When TlBiTe2 (space group No. 166) is calculated with r²SCAN+rVV10, the rms displacement at 298 K (Tl, c) is 0.148 Å, the rms displacement at 298 K (Tl, perpendicular to c) is 0.153 Å, the rms displacement at 298 K (Bi, c) is 0.130 Å, the rms displacement at 298 K (Bi, perpendicular to c) is 0.115 Å, the rms displacement at 298 K (Te, c) is 0.111 Å and the rms displacement at 298 K (Te, perpendicular to c) is 0.104 Å.
When Ti2Pt2AlSb (space group I-42d) is calculated with r2SCAN, the rms displacement at 298 K (Ti, c) is 0.065 Å, the rms displacement at 298 K (Ti, perpendicular to c) is 0.066 Å, the rms displacement at 298 K (Pt, c) is 0.064 Å, the rms displacement at 298 K (Pt, perpendicular to c) is 0.064 Å, the rms displacement at 298 K (Al, c) is 0.072 Å and the rms displacement at 298 K (Al, perpendicular to c) is 0.074 Å.
We ran r²SCAN+U on MnIn2TiO6 (space group R3) and found that its rms displacement at 298 K (Mn, c) is 0.086 Å, its rms displacement at 298 K (Mn, perpendicular to c) is 0.074 Å, its rms displacement at 298 K (In, c) is 0.072 Å, its rms displacement at 298 K (In, perpendicular to c) is 0.065 Å, its rms displacement at 298 K (Ti, c) is 0.068 Å and its rms displacement at 298 K (Ti, perpendicular to c) is 0.065 Å.
When InVO4 (space group Cmcm) is calculated with r2SCAN, the rms displacement at 298 K (In, a) is 0.079 Å, the rms displacement at 298 K (In, b) is 0.082 Å, the rms displacement at 298 K (In, c) is 0.066 Å, the rms displacement at 298 K (V, a) is 0.064 Å, the rms displacement at 298 K (V, b) is 0.072 Å and the rms displacement at 298 K (V, c) is 0.077 Å.
When CsTmZnTe3 (space group No. 63) is calculated with r²SCAN+rVV10, the rms displacement at 298 K (Zn, a) is 0.127 Å, the rms displacement at 298 K (Zn, b) is 0.146 Å, the rms displacement at 298 K (Zn, c) is 0.116 Å, the rms displacement at 298 K (Te, a) is 0.109 Å, the rms displacement at 298 K (Te, b) is 0.120 Å and the rms displacement at 298 K (Te, c) is 0.110 Å.
When wadsleyite (Mg2SiO4) (space group Imma) is calculated with r2SCAN, the rms displacement at 298 K (O, a) is 0.064 Å, the rms displacement at 298 K (O, b) is 0.064 Å and the rms displacement at 298 K (O, c) is 0.066 Å.
When MgPdTeO6 (space group No. 163) is calculated with r2SCAN, the rms displacement at 298 K (Mg, c) is 0.079 Å, the rms displacement at 298 K (Mg, perpendicular to c) is 0.079 Å, the rms displacement at 298 K (Pd, c) is 0.062 Å, the rms displacement at 298 K (Pd, perpendicular to c) is 0.050 Å, the rms displacement at 298 K (Te, c) is 0.063 Å and the rms displacement at 298 K (Te, perpendicular to c) is 0.051 Å.
When PrCrO3 (space group Pnma) is calculated with r²SCAN+U, the rms displacement at 298 K (O, a) is 0.077 Å, the rms displacement at 298 K (O, b) is 0.074 Å and the rms displacement at 298 K (O, c) is 0.073 Å.
When Gd3AlVS7 (space group No. 173) is calculated with r2SCAN, the rms displacement at 298 K (Gd, c) is 0.089 Å, the rms displacement at 298 K (Gd, perpendicular to c) is 0.089 Å, the rms displacement at 298 K (Al, c) is 0.076 Å, the rms displacement at 298 K (Al, perpendicular to c) is 0.092 Å, the rms displacement at 298 K (V, c) is 0.079 Å and the rms displacement at 298 K (V, perpendicular to c) is 0.079 Å.
We ran r²SCAN+rVV10 on FeTaTe3 (space group No. 11) and found that its rms displacement at 298 K (Te, a) is 0.102 Å, its rms displacement at 298 K (Te, b) is 0.096 Å and its rms displacement at 298 K (Te, c) is 0.097 Å.
When HfTaO3N (space group No. 4) is calculated with r2SCAN, the rms displacement at 298 K (Hf, a) is 0.051 Å, the rms displacement at 298 K (Hf, b) is 0.051 Å, the rms displacement at 298 K (Hf, c) is 0.051 Å, the rms displacement at 298 K (Ta, a) is 0.050 Å, the rms displacement at 298 K (Ta, b) is 0.046 Å and the rms displacement at 298 K (Ta, c) is 0.048 Å.
We ran r2SCAN on LaSbO4 (space group No. 15) and found that its rms displacement at 298 K (La, a) is 0.066 Å, its rms displacement at 298 K (La, b) is 0.068 Å, its rms displacement at 298 K (La, c) is 0.073 Å, its rms displacement at 298 K (Sb, a) is 0.058 Å, its rms displacement at 298 K (Sb, b) is 0.063 Å and its rms displacement at 298 K (Sb, c) is 0.052 Å.